First-principles data

* Al2Se4Te in I4/m: DFT-PBEsol hole conductivity effective mass (directional harmonic mean) 0.869 m_0, arithmetic mean of the Voigt and Reuss shear moduli 22.02 GPa, polycrystalline Young's modulus (Hill) 50.58 GPa, stiffness matrix element C11 51.58 GPa, stiffness matrix element C12 -4.35 GPa
* CaHgO2 in P63/mmc: r2SCAN+D3(BJ)-ATM hole conductivity effective mass (directional harmonic mean) 1.214 m_0
* HNaSe in Amm2: rev-vdW-DF2 hole conductivity effective mass (directional harmonic mean) 0.834 m_0
* BrCl2P in P1: r2SCAN+D3(BJ) hole conductivity effective mass (directional harmonic mean) 0.769 m_0
* CaO6PtW in P312: mBJ hole conductivity effective mass (directional harmonic mean) 2.630 m_0
* CsNa2RbTe4Ti in P2: DFT-PBEsol hole conductivity effective mass (directional harmonic mean) 0.817 m_0, maximum zone-centre phonon frequency ω_max of the modelled cell 284.4 1/cm, formation energy referenced to the C222 phases of Cs2Na2TiTe4 and Rb2Na2TiTe4 -1.195 meV/atom
* LiTiPdIn in F-43m: SCAN hole conductivity effective mass (directional harmonic mean) 0.902 m_0
* GaAl5P3As3 in P3m1: DFT-PBEsol hole conductivity effective mass (directional harmonic mean) 0.260 m_0, arithmetic mean of the Voigt and Reuss shear moduli 41.97 GPa, polycrystalline Young's modulus (Hill) 107.0 GPa, stiffness matrix element C11 141.2 GPa, stiffness matrix element C12 54.75 GPa
* O6Sr2TiZr in C2/m: DFT-PBEsol (remark: doubtful) hole conductivity effective mass (directional harmonic mean) 1.981 m_0
* Al2SSe in Cm: LMBJ hole conductivity effective mass (directional harmonic mean) 0.607 m_0
* MgS2SeSn2 in Immm: LAK (remark: doubtful) hole conductivity effective mass (directional harmonic mean) 0.231 m_0
* CsLuGaF7 in Amm2: DFT-r2SCAN (remark: doubtful) hole conductivity effective mass (directional harmonic mean) 3.804 m_0
* AlInN4Sc2 in P2/m: DFT-PBEsol (remark: doubtful) hole conductivity effective mass (directional harmonic mean) 0.465 m_0
* Cd6S4SeTe in Cm: DFT-PBEsol hole conductivity effective mass (directional harmonic mean) 0.266 m_0, arithmetic mean of the Voigt and Reuss shear moduli 16.15 GPa, polycrystalline Young's modulus (Hill) 44.17 GPa, maximum zone-centre phonon frequency ω_max of the modelled cell 285.8 1/cm, formation energy referenced to the Cmc21 phases of Cd3S2Se and Cd3S2Te 2.418 meV/atom, isotropic Poisson ratio (VRH) 0.367
* CdMgSSe in P1: DFT-PBEsol (remark: doubtful) hole conductivity effective mass (directional harmonic mean) 0.493 m_0
* YSc2Ga3N6 in P-3m1: DFT-r2SCAN hole conductivity effective mass (directional harmonic mean) 0.555 m_0
* KTlS in P21/m: mBEEF hole conductivity effective mass (directional harmonic mean) 1.169 m_0
* Mg2ZnN2 in C2/m: DFT-PBEsol (remark: doubtful) hole conductivity effective mass (directional harmonic mean) 0.377 m_0
* AuI7PbSn in P1: DFT-r2SCAN (remark: doubtful) hole conductivity effective mass (directional harmonic mean) 0.767 m_0
* Al2O6SnSr in R3: mBJ (remark: doubtful) hole conductivity effective mass (directional harmonic mean) 3.772 m_0
* As3Mg2PPb2 in C2: DFT-r2SCAN hole conductivity effective mass (directional harmonic mean) 0.104 m_0, maximum zone-centre phonon frequency ω_max of the modelled cell 338.1 1/cm
* HfS4Sr2 in I4/mmm: DFT-r2SCAN hole conductivity effective mass (directional harmonic mean) 0.801 m_0, median optical transition energy 5.301 eV
* Br3ClS4Zr2 in P1: rVV10 hole conductivity effective mass (directional harmonic mean) 1.651 m_0, arithmetic mean of the Voigt and Reuss shear moduli 13.35 GPa, polycrystalline Young's modulus (Hill) 33.87 GPa, isotropic Poisson ratio (VRH) 0.269
* NaLi2YP2 in P-3m1: DFT-PBEsol hole conductivity effective mass (directional harmonic mean) 0.298 m_0, arithmetic mean of the Voigt and Reuss shear moduli 46.79 GPa, polycrystalline Young's modulus (Hill) 106.0 GPa, stiffness matrix element C11 138.6 GPa, stiffness matrix element C12 26.18 GPa